Computed values

When Si–N bond cleavage by aqueous NH2O⁻ in the silicon nitride cluster model Si(NH2)2F-NHSiH3 (1 M etchant, 3 more waters treated explicitly, associative channel) is calculated with r2SCAN-D4/SMD//B3LYP-D4 (remark: this method missed its lab check; in ωB97M-V/SMD it lies below a neighboring minimum, so is no barrier from that side; the vibrations don't confirm a saddle), the relative free energy ΔG of the Si–N bond-breaking transition state TS5 at 25 °C (separated reactants taken as zero) is 27.9 kJ/mol. When Si–N bond cleavage by aqueous H2PO4⁻ in the silicon nitride cluster model SiF3-N(SiH3)2 (1 M etchant, 3 more waters treated explicitly, associative channel) is calculated with LC-ωPBE-D3(BJ)/SMD//B3LYP-D4 (remark: this method missed its lab check; the vibrations don't confirm a saddle), the ΔG(TS5) vs. separated reactants (H transfer, 25 °C) is -20.8 kJ/mol. When the Si-N bond-breaking reaction in wet etching of silicon nitride by aqueous HF plus H3O⁺ (cluster model Si(NHSiH3)F2-NHSiH3) (3 additional explicit water molecules, 1 M preassociated etchant, associative pathway) is calculated with ωB97M-V/C-PCM//B3LYP-D4 (remark: this method missed its lab check), the ΔG(TS5) vs. separated reactants (H transfer, 25 °C) is -66.8 kJ/mol, the Gibbs free energy of the fifth intermediate (adduct) relative to the separated reactants at 25 °C is -70.1 kJ/mol, the free-energy change at 25 °C on going from the separated reactants to the sixth transition state (cleavage of the Si-N bond) is -15.7 kJ/mol and the relative free energy of the product complex (PC) at 25 °C, with the sum of the isolated reactants set to zero is -87.9 kJ/mol. When the aqueous cleavage of the Si-N bond of Si(NH2)3-NHSiH3 (a cluster model of silicon nitride) by water (helped by ethylenediamine) (3 further explicit waters, etchant at 1 mol/L, associative path) is calculated with ωB97M-V/C-PCM//B3LYP-D4 (remark: this method missed its lab check; in ωB97M-V/SMD it lies below a neighboring minimum, so is no barrier from that side), the ΔG(TS5) vs. separated reactants (H transfer, 25 °C) is 60.4 kJ/mol.